Calculated properties

| Crystal | Space group | Method | Result |
|---|---|---|---|
| RhPdAuSn | Pmmm | r2SCAN | per-atom electron population of the occupied Rh(4d) states 8.5; occupied Rh 4d band center relative to the Fermi level -1.98 eV; per-atom electron population of the occupied Pd(4d) states 9.4; occupied Pd 4d band center relative to the Fermi level -2.91 eV; per-atom electron population of the occupied Au(5d) states 9.6; occupied Au 5d band center relative to the Fermi level -4.70 eV |
| HfZrCoAs | P21/m | r2SCAN | per-atom electron population of the occupied As(4s) states 1.5; occupied As 4s band center relative to the Fermi level -12.08 eV; per-atom electron population of the occupied As(4p) states 3.8; occupied As 4p band center relative to the Fermi level -4.19 eV |
| GaAl₂VO₆ | R3 | r2SCAN+U | per-atom electron population of the occupied Ga(4s) states 0.5; normalized first moment of the occupied Ga 4s projected density of states about the VBM -7.53 eV; per-atom electron population of the occupied Ga(4p) states 0.7; normalized first moment of the occupied Ga 4p projected density of states about the VBM -5.57 eV; per-atom electron population of the occupied Al(3p) states 0.7; normalized first moment of the occupied Al 3p projected density of states about the VBM -5.70 eV |
| Si₇C | P4̄3m | r2SCAN | per-atom electron population of the occupied Si(3p) states 2.7; occupied Si 3p band center relative to the Fermi level -4.10 eV; per-atom electron population of the occupied C(2p) states 3.5; occupied C 2p band center relative to the Fermi level -4.99 eV |
| Ti₄Nb₂C₃Sb₃ | C2/c | r2SCAN | per-atom electron population of the occupied Sb(5s) states 1.6; occupied Sb 5s band center relative to the Fermi level -10.02 eV; per-atom electron population of the occupied Sb(5p) states 3.5; occupied Sb 5p band center relative to the Fermi level -3.71 eV |
| Rb₂AmP₄O₁₂ | I4̄ | r2SCAN | per-atom electron population of the occupied P(3p) states 0.8; normalized first moment of the occupied P 3p projected density of states about the VBM -9.16 eV; per-atom electron population of the occupied O(2p) states 4.5; normalized first moment of the occupied O 2p projected density of states about the VBM -7.51 eV |
| Ca₂RuIrGe₂ | Ibam | r2SCAN | per-atom electron population of the occupied Ru(4d) states 7.7; occupied Ru 4d band center relative to the Fermi level -2.36 eV; per-atom electron population of the occupied Ir(5d) states 8.2; occupied Ir 5d band center relative to the Fermi level -3.13 eV; per-atom electron population of the occupied Ge(4s) states 1.5; occupied Ge 4s band center relative to the Fermi level -9.25 eV |
| YNiRhGa₂ | P4/nmm | r2SCAN | per-atom electron population of the occupied Y(4d) states 1.9; occupied Y 4d band center relative to the Fermi level -2.66 eV; per-atom electron population of the occupied Ni(3d) states 8.9; occupied Ni 3d band center relative to the Fermi level -1.94 eV; per-atom electron population of the occupied Rh(4d) states 8.4; occupied Rh 4d band center relative to the Fermi level -2.53 eV |
| Tl₃In₃CrBr₈ | C2/m | r2SCAN+U+rVV10 | per-atom electron population of the occupied Tl(6s) states 1.9; normalized first moment of the occupied Tl 6s projected density of states about the VBM -4.59 eV; per-atom electron population of the occupied Tl(6p) states 0.8; per-atom electron population of the occupied In(5s) states 1.9; normalized first moment of the occupied In 5s projected density of states about the VBM -2.82 eV; per-atom electron population of the occupied In(5p) states 0.8 |
| Y4C2P | Cmcm | r2SCAN | per-atom electron population of the occupied Y(4d) states 1.9; per-atom electron population of the occupied C(2p) states 3.4; occupied C 2p band center relative to the Fermi level -1.66 eV; per-atom electron population of the occupied P(3p) states 4.0; occupied P 3p band center relative to the Fermi level -3.03 eV |
| ScZr₆In | P4/mmm | r2SCAN | per-atom electron population of the occupied Sc(3d) states 1.7; occupied Sc 3d band center relative to the Fermi level -1.19 eV; per-atom electron population of the occupied Zr(4d) states 3.1; occupied Zr 4d band center relative to the Fermi level -1.32 eV; per-atom electron population of the occupied In(5s) states 1.1; occupied In 5s band center relative to the Fermi level -6.21 eV |
| Pd₉Cu₂Te | P4/mmm | r2SCAN | per-atom electron population of the occupied Pd(4d) states 9.3; occupied Pd 4d band center relative to the Fermi level -2.66 eV; per-atom electron population of the occupied Cu(3d) states 9.8; occupied Cu 3d band center relative to the Fermi level -2.07 eV; per-atom electron population of the occupied Te(5s) states 1.8; occupied Te 5s band center relative to the Fermi level -12.38 eV |
| K2LiAl3F12 | R-3m | r2SCAN | per-atom electron population of the occupied K(3p) states 6.0; normalized first moment of the occupied K 3p projected density of states about the VBM -10.01 eV; per-atom electron population of the occupied Al(3p) states 0.5; normalized first moment of the occupied Al 3p projected density of states about the VBM -3.60 eV; per-atom electron population of the occupied F(2p) states 5.7; normalized first moment of the occupied F 2p projected density of states about the VBM -1.87 eV |
| La₂Pt₅Ga₄ | Fmmm | r2SCAN | per-atom electron population of the occupied La(5d) states 2.0; occupied La 5d band center relative to the Fermi level -3.10 eV; per-atom electron population of the occupied La(4f) states 0.2; occupied La 4f band center relative to the Fermi level -2.21 eV; per-atom electron population of the occupied Pt(5d) states 8.9; occupied Pt 5d band center relative to the Fermi level -3.89 eV |
| EuSbO₂Br | Cmcm | r2SCAN | per-atom electron population of the occupied Sb(5p) states 1.6; normalized first moment of the occupied Sb 5p projected density of states about the VBM -6.53 eV; per-atom electron population of the occupied O(2p) states 4.8; normalized first moment of the occupied O 2p projected density of states about the VBM -6.04 eV; per-atom electron population of the occupied Br(4p) states 5.4; normalized first moment of the occupied Br 4p projected density of states about the VBM -5.23 eV |
| C₁₇H₂₀AlNS | P1̄ | r2SCAN+rVV10 | per-atom electron population of the occupied C(2p) states 3.0; normalized first moment of the occupied C 2p projected density of states about the VBM -4.17 eV; per-atom electron population of the occupied S(3p) states 3.7; normalized first moment of the occupied S 3p projected density of states about the VBM -3.73 eV |
| Ag₁₅Al₄Sn | P4/mmm | r2SCAN | per-atom electron population of the occupied Ag(4d) states 9.8; occupied Ag 4d band center relative to the Fermi level -5.23 eV; per-atom electron population of the occupied Al(3p) states 2.6; occupied Al 3p band center relative to the Fermi level -3.49 eV; per-atom electron population of the occupied Sn(5s) states 1.7; occupied Sn 5s band center relative to the Fermi level -7.41 eV |
| BaBiAlO4 | P21/m | r2SCAN | per-atom electron population of the occupied Ba(5p) states 5.9; normalized first moment of the occupied Ba 5p projected density of states about the VBM -10.59 eV; per-atom electron population of the occupied Bi(6s) states 1.6; normalized first moment of the occupied Bi 6s projected density of states about the VBM -8.18 eV; per-atom electron population of the occupied Bi(6p) states 1.5; normalized first moment of the occupied Bi 6p projected density of states about the VBM -3.12 eV |
| Na₂ThPa₂Te₆ | C2/m | r2SCAN+rVV10 | per-atom electron population of the occupied Th(6d) states 2.6; per-atom electron population of the occupied Th(5f) states 0.5; occupied Th 5f band center relative to the Fermi level -2.51 eV; per-atom electron population of the occupied Pa(6d) states 2.5; per-atom electron population of the occupied Pa(5f) states 1.9; occupied Pa 5f band center relative to the Fermi level -0.80 eV |
| delafossite LuAgO₂ | R3̄m | r2SCAN | per-atom electron population of the occupied Ag(4d) states 9.7; normalized first moment of the occupied Ag 4d projected density of states about the VBM -2.68 eV; per-atom electron population of the occupied Lu(5d) states 1.2; normalized first moment of the occupied Lu 5d projected density of states about the VBM -3.23 eV; per-atom electron population of the occupied Lu(4f) states 14; normalized first moment of the occupied Lu 4f projected density of states about the VBM -2.20 eV |
| CsRbBeI₄ | P2₁/m | r2SCAN+rVV10 | per-atom electron population of the occupied Cs(5p) states 6.0; normalized first moment of the occupied Cs 5p projected density of states about the VBM -7.35 eV; per-atom electron population of the occupied Rb(4p) states 6.0; normalized first moment of the occupied Rb 4p projected density of states about the VBM -9.81 eV; per-atom electron population of the occupied I(5p) states 5.4; normalized first moment of the occupied I 5p projected density of states about the VBM -1.15 eV |
| Ni2Rh4Sn2B | I4/mmm | r2SCAN | per-atom electron population of the occupied Ni(3d) states 8.8; occupied Ni 3d band center relative to the Fermi level -1.80 eV; per-atom electron population of the occupied Rh(4d) states 8.4; occupied Rh 4d band center relative to the Fermi level -2.82 eV; per-atom electron population of the occupied Sn(5s) states 1.3; occupied Sn 5s band center relative to the Fermi level -8.40 eV |
| Gd₂CI | P6₃/mmc | r2SCAN | per-atom electron population of the occupied I(5p) states 5.2; occupied I 5p band center relative to the Fermi level -5.49 eV |
| EuMoF6 | R-3 | r2SCAN+U | per-atom electron population of the occupied Eu(5d) states 0.8; occupied Eu 5d band center relative to the Fermi level -5.15 eV; per-atom electron population of the occupied Eu(4f) states 6.3; occupied Eu 4f band center relative to the Fermi level -1.10 eV; per-atom electron population of the occupied Mo(4d) states 3.7; occupied Mo 4d band center relative to the Fermi level -2.96 eV |